Relaxed structures from a DFT study of Fe on Ga's site at the perfect screw dislocation in GaAs (F-43m)

They can include metastable forms and reference structures, such as a clean host or a free molecule. Learned potentials proposed many of the starting structures, and made any amorphous part.

The defect in the dipole's cell (As288FeGa287, net moment 5 μB), relaxed in r2SCAN:
576
Lattice="21.2493 -19.6576 2.0034 20.655 19.6576 -2.0062 0 0 16.0337" pbc="T T T"
Ga 30.106 10.233 -0.97
As 27.776 9.465 -0.755
Ga 13.84 6.89 -0.679
As 13.843 9.345 -0.75
As 25.466 6.182 -0.562
Ga 16.155 10.184 -0.603
Ga 23.125 10.261 -0.568
As 16.151 12.642 -0.572
Ga 25.431 13.558 -0.593
As 18.511 6.125 -0.506
Ga 20.822 6.965 -0.487
As 20.811 9.421 -0.531
As 23.115 12.718 -0.508
Ga 18.462 13.478 -0.477
Ga 18.541 3.672 -0.361
As 18.438 15.932 -0.332
Ga 20.739 16.785 -0.299
Ga 40.729 0.404 0.021
As 20.661 19.234 -0.034
Ga 5.789 0.483 0.111
Ga 29.997 0.558 0.304
As 25.699 -3.656 0.386
Ga 14.123 -2.954 0.381
As 5.688 2.923 0.384
Ga 35.978 3.609 0.435
Ga 28.013 -2.808 0.471
As 33.668 2.743 0.61
Ga 8.003 3.696 0.619
As 11.854 -3.882 0.693
As 8.009 6.162 0.733
As 30.403 -6.946 0.836
Ga 11.811 -6.297 0.773
Ga 31.283 6.966 0.916
As 10.335 9.401 0.981
As 31.29 9.421 0.988
As 9.46 -6.969 1.12
Ga 10.329 6.94 1.062
Ga 32.711 -6.145 1.196
As 28.939 6.257 1.221
Ga 12.666 10.174 1.207
As 32.698 -3.66 1.29
As 12.728 2.785 1.33
Ga 28.948 3.835 1.297
Ga 26.616 10.28 1.293
As 15.018 6.092 1.372
As 17.324 9.381 1.419
As 24.297 9.455 1.421
As 26.617 12.741 1.364
Ga 14.981 13.451 1.421
Ga 7.041 -2.767 1.527
Ga 15.031 3.634 1.52
As 21.992 6.156 1.525
Ga 17.332 6.925 1.473
Ga 24.303 6.999 1.45
Ga 19.637 10.218 1.473
As 19.625 12.673 1.522
Ga 21.935 13.515 1.52
As 4.74 -3.639 1.584
Ga 35.03 -2.917 1.571
As 26.661 2.909 1.582
As 10.713 -0.567 1.659
As 19.712 2.852 1.681
Ga 22.014 3.701 1.667
As 21.899 15.968 1.677
As 34.891 -0.474 1.896
Ga 12.947 0.37 1.917
Ga 26.605 0.441 1.9
As 17.505 -0.452 2.023
As 24.339 -0.396 1.983
Ga 2.284 0.439 2.002
Ga 19.798 0.405 1.969
Ga 37.217 0.378 2.006
As 6.957 -0.332 2.095
As 20.006 -16.805 2.293
Ga 22.309 -15.952 2.307
As 22.196 -3.691 2.287
Ga 17.571 -2.903 2.274
Ga 24.497 -2.836 2.324
As 22.284 -13.498 2.445
As 19.922 -6.988 2.442
Ga 22.232 -6.144 2.445
As 15.27 -3.751 2.403
As 37.168 2.817 2.39
Ga 4.533 3.731 2.406
Ga 17.625 -12.743 2.493
Ga 24.595 -12.661 2.517
As 17.619 -10.285 2.544
As 24.593 -10.203 2.546
Ga 19.933 -9.444 2.492
Ga 15.281 -6.204 2.539
As 15.309 -13.583 2.594
As 26.91 -6.904 2.604
As 29.267 -3.627 2.608
Ga 10.612 -2.914 2.612
Ga 26.906 -9.36 2.678
As 9.175 3.013 2.722
Ga 12.966 -9.474 2.762
As 12.97 -7.025 2.774
Ga 29.241 -6.096 2.782
Ga 32.475 3.642 2.75
As 32.476 6.106 2.842
Ga 30.027 0.607 2.912
Ga 30.111 10.252 3.045
Ga 9.076 0.608 3.067
As 11.523 6.108 3.135
As 33.919 -7.032 3.194
Ga 8.289 -6.1 3.189
Ga 11.524 3.641 3.229
As 30.127 3.012 3.254
Ga 13.841 6.918 3.334
Ga 27.78 7.012 3.28
As 13.832 9.379 3.264
As 27.783 9.467 3.272
As 8.315 -3.629 3.362
Ga 31.565 -2.913 3.355
Ga 16.153 10.189 3.407
Ga 23.122 10.253 3.441
As 16.145 12.644 3.439
Ga 25.427 13.549 3.408
As 18.504 6.115 3.502
As 25.466 6.189 3.45
Ga 20.816 6.958 3.519
As 20.808 9.414 3.476
As 23.113 12.709 3.498
Ga 18.456 13.484 3.534
As 36.221 -3.753 3.554
Ga 3.544 -2.833 3.647
As 16.219 2.811 3.584
Ga 18.53 3.658 3.649
Ga 25.488 3.735 3.569
Ga 38.522 -2.904 3.691
As 23.185 2.89 3.69
As 18.427 15.939 3.681
Ga 20.728 16.791 3.715
As 38.459 -0.453 3.944
As 27.909 -0.334 3.879
As 3.385 -0.394 3.99
As 20.961 -0.422 3.998
Ga 16.266 0.372 3.967
Ga 23.238 0.441 3.97
Ga 33.898 0.373 4.046
Ga 40.75 0.403 3.999
As 20.635 19.24 3.994
As 13.938 -0.482 4.069
Ga 5.653 0.439 4.076
As 23.48 -16.77 4.287
Ga 18.825 -15.998 4.33
As 18.738 -3.726 4.293
Ga 21.037 -2.872 4.262
As 31.668 -0.569 4.311
Ga 18.762 -6.18 4.44
As 25.691 -3.639 4.389
Ga 14.079 -2.926 4.389
Ga 27.993 -2.77 4.445
As 5.708 2.908 4.395
As 18.801 -13.542 4.475
As 25.761 -13.473 4.528
Ga 21.113 -12.697 4.458
As 21.105 -10.24 4.498
Ga 23.419 -9.399 4.534
As 16.453 -7.021 4.529
As 23.41 -6.942 4.474
Ga 35.984 3.633 4.46
Ga 14.145 -12.762 4.645
Ga 16.457 -9.475 4.565
Ga 25.725 -6.098 4.563
As 33.68 2.785 4.648
Ga 28.075 -12.654 4.698
As 14.146 -10.31 4.714
As 28.076 -10.202 4.704
As 11.745 -3.661 4.679
Ga 7.997 3.833 4.68
As 30.411 -6.968 4.849
Ga 11.76 -6.146 4.775
As 7.987 6.255 4.756
Ga 30.401 -9.423 4.934
Ga 31.283 6.938 4.913
As 10.338 9.412 4.992
As 31.288 9.4 4.988
As 9.451 -6.943 5.139
Ga 10.333 6.955 5.069
Ga 32.763 -6.299 5.194
As 28.962 6.162 5.24
Ga 12.665 10.182 5.25
As 32.806 -3.884 5.273
Ga 26.604 10.289 5.301
As 12.721 2.735 5.368
Ga 28.957 3.695 5.357
As 15.013 6.074 5.377
As 17.323 9.376 5.426
As 24.292 9.45 5.431
As 26.6 12.741 5.376
Ga 14.982 13.44 5.442
Ga 7.061 -2.81 5.502
Ga 15.029 3.609 5.536
As 21.986 6.158 5.534
Ga 17.328 6.917 5.482
Ga 24.297 6.993 5.462
Ga 19.638 10.217 5.48
As 19.629 12.674 5.526
Ga 21.942 13.519 5.526
As 4.746 -3.655 5.584
Ga 35.076 -2.957 5.576
As 26.642 2.923 5.59
Ga 9.04 0.555 5.673
As 19.711 2.852 5.686
Ga 22.014 3.704 5.671
As 21.911 15.975 5.679
As 35.145 -0.509 5.913
Ga 19.782 0.402 5.948
Ga 26.743 0.484 5.864
As 17.5 -0.46 5.971
As 6.832 -0.389 6.026
As 24.439 -0.38 5.987
Ga 37.384 0.376 6.015
Ga 12.852 0.329 6.132
Ga 2.275 0.439 6.05
As 20.007 -16.808 6.297
Ga 22.309 -15.96 6.311
As 22.209 -3.681 6.303
Ga 17.561 -2.908 6.269
Ga 24.513 -2.823 6.34
As 15.262 -3.761 6.384
As 37.195 2.81 6.392
Ga 4.529 3.729 6.389
As 22.286 -13.504 6.451
Ga 17.63 -12.734 6.505
Ga 24.597 -12.663 6.526
Ga 19.937 -9.437 6.504
As 19.928 -6.981 6.455
Ga 15.277 -6.214 6.534
Ga 22.239 -6.137 6.456
As 15.316 -13.567 6.615
As 17.624 -10.277 6.557
As 24.588 -10.209 6.554
As 26.899 -6.929 6.605
As 29.223 -3.654 6.585
Ga 12.961 -9.483 6.735
Ga 26.907 -9.386 6.68
As 12.96 -7.028 6.721
As 9.17 2.869 6.654
Ga 29.219 -6.111 6.778
Ga 10.61 -3.015 6.826
Ga 32.437 3.637 6.796
As 31.659 -0.595 6.903
As 32.461 6.103 6.856
Ga 30.108 10.23 7.049
As 10.697 -0.589 7.083
As 11.508 6.102 7.138
Ga 8.268 -6.107 7.212
Ga 31.562 -3.019 7.158
Ga 11.48 3.64 7.204
As 33.913 -7.024 7.264
As 30.126 2.868 7.338
Ga 13.839 6.889 7.339
Ga 27.775 7.017 7.254
As 13.843 9.343 7.269
As 27.777 9.464 7.264
As 8.272 -3.65 7.403
Ga 16.156 10.179 7.418
Ga 23.124 10.262 7.45
Ga 25.43 13.559 7.424
As 18.511 6.125 7.512
As 25.467 6.181 7.456
Ga 20.822 6.965 7.53
As 20.81 9.421 7.487
As 16.153 12.634 7.451
As 23.114 12.719 7.51
Ga 18.462 13.476 7.541
As 36.22 -3.768 7.585
Ga 3.56 -2.825 7.649
As 16.242 2.817 7.601
Ga 25.485 3.726 7.605
Ga 38.515 -2.909 7.714
As 23.178 2.888 7.696
Ga 18.541 3.672 7.657
As 18.439 15.929 7.688
Ga 20.738 16.784 7.719
Ga 33.825 0.308 7.85
Ga 23.234 0.438 7.944
As 38.447 -0.463 8.019
As 3.485 -0.382 8.004
As 20.937 -0.418 7.992
As 27.791 -0.388 7.964
Ga 16.429 0.381 7.97
Ga 40.728 0.401 8.042
As 20.66 19.233 7.986
As 14.188 -0.504 8.056
Ga 5.788 0.483 8.129
As 23.472 -16.768 8.301
Ga 18.837 -15.99 8.339
As 18.723 -3.72 8.298
Ga 21.025 -2.867 8.266
Ga 30.004 0.55 8.313
Ga 18.752 -6.176 8.448
As 25.699 -3.656 8.402
Ga 14.123 -2.955 8.398
As 5.687 2.923 8.402
As 18.808 -13.538 8.482
As 25.763 -13.472 8.539
Ga 21.118 -12.696 8.464
As 21.108 -10.242 8.506
Ga 23.42 -9.402 8.543
As 16.44 -7.015 8.538
As 23.411 -6.947 8.484
Ga 28.012 -2.809 8.484
Ga 35.977 3.603 8.454
Ga 16.447 -9.472 8.575
Ga 25.725 -6.11 8.57
As 33.675 2.718 8.628
Ga 8.003 3.696 8.636
Ga 14.132 -12.748 8.658
Ga 28.071 -12.632 8.743
As 14.125 -10.285 8.723
As 28.076 -10.182 8.73
As 11.854 -3.883 8.71
As 8.009 6.162 8.75
Ga 11.811 -6.298 8.79
Ga 30.409 -9.412 8.946
As 30.403 -6.947 8.852
Ga 31.29 6.947 8.929
As 10.335 9.402 8.998
As 31.293 9.408 9.004
As 9.46 -6.971 9.138
Ga 10.329 6.94 9.079
Ga 32.711 -6.148 9.211
As 28.943 6.25 9.238
Ga 12.666 10.175 9.224
As 32.699 -3.663 9.303
As 12.727 2.785 9.347
Ga 28.957 3.828 9.316
Ga 26.616 10.279 9.311
As 15.018 6.092 9.39
As 17.324 9.38 9.44
As 24.297 9.454 9.438
As 26.616 12.741 9.38
Ga 14.979 13.453 9.44
Ga 7.041 -2.767 9.544
Ga 15.031 3.634 9.537
As 21.992 6.156 9.542
Ga 17.332 6.924 9.492
Ga 24.304 6.998 9.467
Ga 19.637 10.218 9.491
As 19.625 12.673 9.541
Ga 21.935 13.515 9.538
As 4.74 -3.639 9.601
Ga 35.039 -2.931 9.571
As 26.667 2.907 9.599
As 10.712 -0.568 9.676
As 19.712 2.852 9.698
Ga 22.014 3.7 9.684
As 21.899 15.968 9.696
As 34.863 -0.508 9.928
Ga 12.946 0.369 9.934
Ga 26.619 0.439 9.919
As 17.505 -0.453 10.04
As 24.349 -0.396 10.003
Ga 2.282 0.439 10.021
Ga 19.798 0.404 9.987
Ga 37.193 0.361 10.021
As 6.957 -0.332 10.112
As 20.003 -16.807 10.313
Ga 22.306 -15.953 10.326
As 22.197 -3.691 10.304
Ga 17.571 -2.904 10.291
Ga 24.499 -2.837 10.341
As 15.27 -3.752 10.42
As 37.155 2.806 10.413
Ga 4.533 3.731 10.424
As 22.283 -13.499 10.462
Ga 17.624 -12.746 10.51
Ga 24.595 -12.662 10.534
Ga 19.932 -9.445 10.509
As 19.922 -6.988 10.459
Ga 22.232 -6.144 10.462
As 15.309 -13.588 10.611
As 17.619 -10.287 10.561
As 24.593 -10.203 10.563
As 26.911 -6.903 10.62
Ga 15.28 -6.206 10.556
As 29.265 -3.625 10.622
Ga 10.612 -2.914 10.629
Ga 26.906 -9.36 10.695
As 9.176 3.013 10.738
Ga 12.966 -9.478 10.778
As 12.969 -7.028 10.791
Ga 29.243 -6.097 10.798
Ga 32.485 3.615 10.784
Ga 30.048 0.591 10.918
As 32.481 6.09 10.86
Ga 9.076 0.608 11.084
Ga 30.112 10.248 11.058
As 33.918 -7.031 11.211
Ga 8.289 -6.1 11.206
Ga 11.525 3.641 11.246
As 11.523 6.109 11.152
As 30.131 2.997 11.275
Ga 27.782 7.009 11.296
As 13.832 9.381 11.281
As 27.784 9.465 11.288
As 8.315 -3.629 11.379
Ga 31.564 -2.906 11.365
Ga 13.841 6.919 11.351
Ga 16.151 10.193 11.426
Ga 25.427 13.549 11.424
As 18.504 6.114 11.519
As 25.468 6.188 11.466
Ga 20.816 6.958 11.536
As 20.808 9.413 11.493
Ga 23.122 10.253 11.458
As 16.143 12.65 11.459
As 23.113 12.709 11.515
As 36.217 -3.749 11.57
As 16.219 2.811 11.601
Ga 25.49 3.733 11.585
Ga 18.455 13.485 11.551
Ga 38.519 -2.904 11.709
Ga 3.544 -2.833 11.665
As 23.186 2.889 11.706
Ga 18.53 3.658 11.666
As 18.425 15.94 11.699
Ga 20.726 16.791 11.733
As 27.924 -0.336 11.904
As 38.447 -0.454 11.962
As 3.386 -0.394 12.007
As 20.962 -0.423 12.014
Ga 16.265 0.372 11.983
Ga 23.24 0.44 11.986
Fe 33.909 0.416 12.019
Ga 40.741 0.401 12.017
As 20.634 19.24 12.009
As 13.937 -0.482 12.085
Ga 5.653 0.44 12.092
As 23.479 -16.771 12.305
Ga 18.814 -16.005 12.349
As 18.738 -3.727 12.309
Ga 21.038 -2.872 12.279
As 31.723 -0.557 12.327
As 25.693 -3.639 12.407
Ga 14.078 -2.927 12.405
As 5.709 2.908 12.411
As 18.797 -13.546 12.492
As 25.761 -13.473 12.545
Ga 21.11 -12.7 12.475
As 21.104 -10.242 12.515
As 16.453 -7.022 12.546
As 23.411 -6.942 12.491
Ga 18.761 -6.18 12.457
Ga 27.997 -2.771 12.465
Ga 35.964 3.63 12.484
Ga 16.457 -9.477 12.582
Ga 23.418 -9.4 12.551
Ga 25.726 -6.098 12.58
Ga 14.145 -12.765 12.661
Ga 28.075 -12.653 12.715
As 14.145 -10.312 12.731
As 28.076 -10.201 12.721
As 11.745 -3.662 12.696
As 33.66 2.769 12.719
Ga 7.997 3.834 12.697
Ga 11.759 -6.147 12.791
As 7.988 6.256 12.773
As 30.41 -6.966 12.866
Ga 31.283 6.937 12.927
Ga 30.402 -9.422 12.951
As 10.339 9.415 13.008
As 31.288 9.399 13.003
Ga 10.334 6.956 13.085
As 9.451 -6.946 13.154
Ga 32.761 -6.294 13.209
As 32.799 -3.875 13.29
As 28.963 6.159 13.257
Ga 12.665 10.187 13.266
Ga 26.604 10.289 13.316
As 12.721 2.735 13.385
Ga 28.959 3.692 13.373
As 15.013 6.074 13.394
As 17.323 9.377 13.442
As 24.292 9.45 13.447
As 26.6 12.741 13.392
Ga 7.061 -2.81 13.518
As 21.986 6.157 13.55
Ga 17.328 6.918 13.498
Ga 24.297 6.993 13.477
Ga 19.638 10.217 13.497
As 19.63 12.675 13.543
Ga 14.976 13.461 13.456
Ga 21.942 13.519 13.542
As 4.747 -3.655 13.6
Ga 35.061 -2.93 13.578
As 26.642 2.923 13.608
Ga 15.029 3.609 13.552
Ga 9.041 0.556 13.69
As 19.711 2.851 13.702
Ga 22.014 3.704 13.687
As 21.912 15.975 13.695
As 35.108 -0.463 13.91
Ga 26.746 0.484 13.883
As 17.499 -0.46 13.987
As 6.833 -0.389 14.042
As 24.441 -0.38 14.003
Ga 19.781 0.402 13.963
Ga 37.37 0.377 14.033
Ga 12.852 0.329 14.149
Ga 2.275 0.439 14.066
As 20.004 -16.809 14.313
Ga 22.306 -15.961 14.327
As 22.21 -3.682 14.319
Ga 17.561 -2.908 14.285
As 15.262 -3.761 14.4
Ga 24.514 -2.823 14.357
As 37.192 2.812 14.409
Ga 4.529 3.73 14.405
As 22.285 -13.505 14.468
Ga 17.629 -12.735 14.522
Ga 24.596 -12.663 14.543
Ga 19.936 -9.438 14.52
As 19.928 -6.981 14.472
Ga 22.24 -6.137 14.473
As 15.313 -13.567 14.633
As 17.623 -10.278 14.574
As 24.588 -10.209 14.571
As 26.899 -6.928 14.623
Ga 15.277 -6.214 14.551
As 29.222 -3.652 14.605
Ga 26.907 -9.386 14.697
As 12.959 -7.028 14.738
As 9.171 2.87 14.67
Ga 12.96 -9.483 14.751
Ga 29.219 -6.11 14.797
Ga 10.61 -3.015 14.842
Ga 32.431 3.669 14.815
As 31.65 -0.588 14.933
As 32.456 6.126 14.882
As 10.697 -0.589 15.1
Ga 8.268 -6.107 15.226
Ga 31.56 -3.013 15.179
Ga 11.48 3.64 15.221
As 11.508 6.103 15.154
As 33.911 -7.016 15.279
Ga 27.774 7.018 15.268
As 8.272 -3.65 15.419
As 30.126 2.877 15.36
As 36.207 -3.737 15.6
As 16.242 2.817 15.617
Ga 25.482 3.727 15.62
Ga 38.511 -2.904 15.73
Ga 3.561 -2.825 15.665
As 23.176 2.889 15.712
Ga 33.798 0.341 15.872
As 38.446 -0.458 16.034
As 3.485 -0.381 16.019
As 20.935 -0.418 16.007
As 27.787 -0.386 15.986
Ga 16.429 0.381 15.987
Ga 23.23 0.438 15.958
As 14.188 -0.504 16.073
As 23.472 -16.768 16.316
As 18.723 -3.72 16.314
Ga 21.024 -2.867 16.282
Ga 18.835 -15.988 16.355
As 18.808 -13.537 16.499
Ga 21.118 -12.696 16.48
As 21.108 -10.241 16.523
As 23.411 -6.947 16.501
Ga 18.752 -6.175 16.464
As 25.764 -13.472 16.556
Ga 16.447 -9.47 16.592
Ga 23.421 -9.402 16.56
As 16.441 -7.013 16.555
Ga 25.725 -6.11 16.588
Ga 14.13 -12.743 16.676
As 14.125 -10.28 16.741
As 28.076 -10.182 16.747
Ga 28.071 -12.631 16.759
Ga 30.409 -9.41 16.963
